Calculated properties

Ca₂AuGe₃ in Fmmm, no. 69; DFT-r2SCAN; ε_1 at 633 nm 13; imaginary permittivity ε″ at 633 nm 14
Sr3Pd2Pt2Ga4 in P-3m1; DFT-r2SCAN; ε_1 at 633 nm -8.8; imaginary permittivity ε″ at 633 nm 18
Y₂MgGe₂ in P4/mbm, no. 127; DFT-r2SCAN; ε_1 at 633 nm 13; imaginary permittivity ε″ at 633 nm 18
Zr₂BiP in R3m, no. 160; DFT-r2SCAN; ε_1 at 633 nm 6.8; imaginary permittivity ε″ at 633 nm 22
ZnAs4 in P21/c; DFT-r2SCAN; ε_1 at 633 nm 20; imaginary permittivity ε″ at 633 nm 13
YHfPt in Pnma, no. 62; DFT-r2SCAN; ε_1 at 633 nm 1.7; imaginary permittivity ε″ at 633 nm 17
Pd₈ZnBi₂ in C2/m, no. 12; DFT-r2SCAN; ε_1 at 633 nm -6.6; imaginary permittivity ε″ at 633 nm 20
Sc₂IO₆ in P4₂/mnm, no. 136; DFT-r2SCAN; ε_1 at 633 nm 5.1; imaginary permittivity ε″ at 633 nm 0.06
La3Cu2In3 in C2/m; DFT-r2SCAN; ε_1 at 633 nm -5.2; imaginary permittivity ε″ at 633 nm 21
HfFeIrSn in F4̄3m, no. 216; DFT-r2SCAN; ε_1 at 633 nm 8.2; imaginary permittivity ε″ at 633 nm 13
Cu₄Au₃Ge in P4/mmm, no. 123; DFT-r2SCAN; ε_1 at 633 nm -15; imaginary permittivity ε″ at 633 nm 11
Ba₃Ag₂In in Cmmm, no. 65; DFT-r2SCAN; ε_1 at 633 nm -1.1; imaginary permittivity ε″ at 633 nm 7.8
Ti4CoGe in P4/mcc; DFT-r2SCAN; ε_1 at 633 nm 3.8; imaginary permittivity ε″ at 633 nm 20
Ca2Ni2GaC in Immm; DFT-r2SCAN; ε_1 at 633 nm 0.46; imaginary permittivity ε″ at 633 nm 16
Pd5Pt6Bi in Immm; DFT-r2SCAN; ε_1 at 633 nm -15; imaginary permittivity ε″ at 633 nm 23
Mg₁₃Ir₃ in R3̄c, no. 167; DFT-r2SCAN; ε_1 at 633 nm -1.1; imaginary permittivity ε″ at 633 nm 14
Ta₄Ru₅Zn in P4/mmm, no. 123; DFT-r2SCAN; ε_1 at 633 nm 16; imaginary permittivity ε″ at 633 nm 23
EuInN in P4/nmm, no. 129; DFT-r2SCAN; ε_1 at 633 nm -2.5; imaginary permittivity ε″ at 633 nm 5.2
V6MnSi in Pm-3; DFT-r2SCAN; ε_1 at 633 nm -6.5; imaginary permittivity ε″ at 633 nm 29
Sc₄Ni₃Rh in Pmmm, no. 47; DFT-r2SCAN; ε_1 at 633 nm -2.3; imaginary permittivity ε″ at 633 nm 7.4
Sc₂Hf₂C₃ in C2/m, no. 12; DFT-r2SCAN; ε_1 at 633 nm 3.5; imaginary permittivity ε″ at 633 nm 13
Au5Al in Cmmm; DFT-r2SCAN; ε_1 at 633 nm -9.3; imaginary permittivity ε″ at 633 nm 8.2
ScRhZn in Cmcm, no. 63; DFT-r2SCAN; ε_1 at 633 nm -0.69; imaginary permittivity ε″ at 633 nm 15
BiAlS in C2/m; r2SCAN+rVV10; ε_1 at 633 nm 4.0; imaginary permittivity ε″ at 633 nm 0.42
Ba₂Pd₆InSn in C2/m, no. 12; DFT-r2SCAN; ε_1 at 633 nm 2.4; imaginary permittivity ε″ at 633 nm 19
HfRuRhGe in I4̄m2, no. 119; DFT-r2SCAN; ε_1 at 633 nm 17; imaginary permittivity ε″ at 633 nm 17
HfZrNb2 in Cmm2; DFT-r2SCAN; ε_1 at 633 nm -8.9; imaginary permittivity ε″ at 633 nm 13
Ba₂AgSn in P2₁/m, no. 11; DFT-r2SCAN; ε_1 at 633 nm 2.2; imaginary permittivity ε″ at 633 nm 11
CuZn₂Ga in P4/mmm, no. 123; DFT-r2SCAN; ε_1 at 633 nm -12; imaginary permittivity ε″ at 633 nm 17
Mg₈Sn in I4/mmm, no. 139; DFT-r2SCAN; ε_1 at 633 nm -29; imaginary permittivity ε″ at 633 nm 16
Cu₃Sn in P6₃/mmc, no. 194; DFT-r2SCAN; ε_1 at 633 nm -2.3; imaginary permittivity ε″ at 633 nm 26
PtCu₄Zn₃ in Pmma, no. 51; DFT-r2SCAN; ε_1 at 633 nm -16; imaginary permittivity ε″ at 633 nm 9.9